DFT results

Calculations on the neutral point defect V_Zn in Zn₂SiO₄ (I4̄2d, #122) (28-atom cell) with DFT (PBEsol) yield an average outward displacement of the defect's nearest neighbors of 0.095 Å and a largest host-atom relaxation distance of 0.110 Å. With DFT (PBEsol), we obtain for a neutral N vacancy in WMoN2 (P63/mmc) (32-atom cell) an average outward displacement of the defect's nearest neighbors of -0.015 Å and a largest host-atom relaxation distance of 0.073 Å. Calculations on the neutral point defect V_Ti (site 2 of 2) in ordered Zr₀.₂₅Ti₀.₇₅O₂ (C222, #21) (36-atom cell) with DFT (PBE) yield an average outward displacement of the defect's nearest neighbors of 0.241 Å and a largest host-atom relaxation distance of 0.607 Å. With DFT (PBEsol), we obtain for a neutral Sn-on-Si antisite (site 4 of 4) in SnSi4C5 (R3m) (40-atom cell) an average outward displacement of the defect's nearest neighbors of 0.172 Å and a largest host-atom relaxation distance of 0.204 Å. Calculations on the neutral point defect V_Al (site 2 of 2) in InGa₃Al₂N₆ (Cm, #8) (36-atom cell) with DFT (PBEsol) yield an average outward displacement of the defect's nearest neighbors of 0.244 Å and a largest host-atom relaxation distance of 0.284 Å. Calculations on the neutral point defect V_Ge in zinc blende Si₀.₅Ge₀.₅ (32-atom cell) with r2SCAN meta-GGA yield an average outward displacement of the defect's nearest neighbors of -0.150 Å and a largest host-atom relaxation distance of 0.150 Å. Calculations on a neutral P-on-In antisite in InGaPSb (Pmm2) (under -1.6% of biaxial strain in the (001) plane (on the ordered crystal's own axes), 32-atom cell) with DFT (PBE) yield an average outward displacement of the defect's nearest neighbors of -0.137 Å and a largest host-atom relaxation distance of 0.203 Å. With DFT (PBE), we obtain for a neutral O vacancy (site 3 of 3) in BaSrTi2O6 (Imm2) (30-atom cell) an average outward displacement of the defect's nearest neighbors of 0.081 Å and a largest host-atom relaxation distance of 0.114 Å. With DFT (PBE), we obtain for the neutral point defect V_O (next to 1 Li and 3 Mn) in Li₂Mn₃NbO₈ (C2/m, #12) (28-atom cell) an average outward displacement of the defect's nearest neighbors of 0.216 Å and a largest host-atom relaxation distance of 0.684 Å. With DFT-LDA, we obtain for a neutral Se vacancy (next to 2 Sc and 2 Zr) in Sc2ZrAs2Se2 (Pmmm) (28-atom cell) an average outward displacement of the defect's nearest neighbors of 0.162 Å and a largest host-atom relaxation distance of 0.164 Å. With r2SCAN meta-GGA, we obtain for the neutral point defect V_Cl in CaCl₂ (Fm3̄m, #225) (24-atom cell) an average outward displacement of the defect's nearest neighbors of -0.015 Å and a largest host-atom relaxation distance of 0.075 Å. Calculations on the neutral point defect V_Si (site 2 of 2) in ordered Ge₀.₂₅Si₀.₇₅O₂ (C2, #5) (24-atom cell) with r2SCAN meta-GGA yield an average outward displacement of the defect's nearest neighbors of -0.221 Å and a largest host-atom relaxation distance of 0.538 Å. Calculations on the neutral point defect V_Ga in theta-CuGa₂ (24-atom cell) with DFT (PBEsol) yield an average outward displacement of the defect's nearest neighbors of -0.080 Å and a largest host-atom relaxation distance of 0.180 Å. With DFT (PBEsol), we obtain for a neutral Ir-on-Si antisite in IrPtGeSi (Pmc21) (32-atom cell) an average outward displacement of the defect's nearest neighbors of 0.047 Å and a largest host-atom relaxation distance of 0.271 Å. With DFT (PBE), we obtain for the neutral point defect Pd_Ge (next to 3 Ir, 1 Ni and 5 Pd) in IrPd₂NiGe₂ (P2₁/m, #11) (24-atom cell) an average outward displacement of the defect's nearest neighbors of 0.073 Å and a largest host-atom relaxation distance of 0.473 Å. With DFT (PBE), we obtain for the neutral point defect V_Si (site 9 of 11) in GeSi₁₁ (P3m1, #156) (36-atom cell) an average outward displacement of the defect's nearest neighbors of -0.236 Å and a largest host-atom relaxation distance of 0.528 Å. Calculations on the neutral point defect V_O (next to 3 Mg and 3 Zn) in ordered Mg₀.₆Zn₀.₄O (R3̄m, #166) (40-atom cell) with DFT (PBEsol) yield an average outward displacement of the defect's nearest neighbors of -0.036 Å and a largest host-atom relaxation distance of 0.122 Å. With DFT (PBE), we obtain for the neutral point defect V_Si (site 2 of 4) in TaW₃Si₈ (C2/m, #12) (36-atom cell) an average outward displacement of the defect's nearest neighbors of 0.001 Å and a largest host-atom relaxation distance of 0.088 Å. With r2SCAN meta-GGA, we obtain for the neutral point defect V_B (6-fold site) in alpha-B (R3̄m, #166) (48-atom cell) an average outward displacement of the defect's nearest neighbors of -0.022 Å and a largest host-atom relaxation distance of 0.239 Å. Calculations on the neutral point defect V_In (next to 1 Ga and 3 Te) in In₂Ga₂Se₃Te (P3m1, #156) (32-atom cell) with PBE+D3(BJ) yield an average outward displacement of the defect's nearest neighbors of -0.259 Å and a largest host-atom relaxation distance of 1.937 Å. Calculations on the neutral point defect V_S in LiGaSSe (P3m1, #156) (36-atom cell) with DFT (PBE) yield an average outward displacement of the defect's nearest neighbors of 0.326 Å and a largest host-atom relaxation distance of 0.370 Å. With DFT (PBE), we obtain for a neutral O vacancy (site 3 of 4) in HfTiO4 (P21) (24-atom cell) an average outward displacement of the defect's nearest neighbors of 0.033 Å and a largest host-atom relaxation distance of 0.173 Å. With DFT (PBEsol), we obtain for the neutral point defect V_O (3-fold site) in InScO₃ (P6₃/mmc, #194) (30-atom cell) an average outward displacement of the defect's nearest neighbors of -0.003 Å and a largest host-atom relaxation distance of 0.038 Å. With DFT (PBE), we obtain for the neutral point defect V_Sb (next to 4 Ga) in Ga₂AlPSb₂ (P3m1, #156) (24-atom cell) an average outward displacement of the defect's nearest neighbors of -0.206 Å and a largest host-atom relaxation distance of 0.412 Å. Calculations on the neutral point defect Vac_O (site 7 of 8) in Al₂TaVO₈ (Cm, #8) (36-atom cell) with DFT (PBEsol) yield an average outward displacement of the defect's nearest neighbors of 0.306 Å and a largest host-atom relaxation distance of 0.306 Å. With DFT (PBEsol), we obtain for the neutral point defect V_In in α-CuInSe₂ (32-atom cell) an average outward displacement of the defect's nearest neighbors of -0.202 Å and a largest host-atom relaxation distance of 0.217 Å. Calculations on the neutral point defect Ca_Sb (site 1 of 3) in Ca₂AuAgSb₄ (P4̄m2, #115) (32-atom cell) with DFT (PBEsol) yield an average outward displacement of the defect's nearest neighbors of -0.259 Å and a largest host-atom relaxation distance of 0.330 Å. Calculations on a neutral Cr-on-Fe antisite in CrFeO3 (R-3) (40-atom cell) with DFT (PBE) yield an average outward displacement of the defect's nearest neighbors of -0.045 Å and a largest host-atom relaxation distance of 0.067 Å. With DFT (PBEsol), we obtain for the neutral point defect P_In (site 2 of 3) in In₃Ga₃PAs₅ (R3, #146) (24-atom cell) an average outward displacement of the defect's nearest neighbors of -0.098 Å and a largest host-atom relaxation distance of 0.146 Å. With r2SCAN meta-GGA, we obtain for the neutral point defect V_Sr in B1 SrO (32-atom cell) an average outward displacement of the defect's nearest neighbors of 0.194 Å and a largest host-atom relaxation distance of 0.194 Å. With DFT (PBE), we obtain for the neutral point defect V_Ga (site 1 of 2) in LaBiGa₂O₆ (R3, #146) (30-atom cell) an average outward displacement of the defect's nearest neighbors of 0.191 Å and a largest host-atom relaxation distance of 0.353 Å. With DFT (PBE), we obtain for the neutral point defect V_Sc in Sc₂H₃P₃O₉ (P6₃/m, #176) (34-atom cell) an average outward displacement of the defect's nearest neighbors of 0.417 Å and a largest host-atom relaxation distance of 0.660 Å.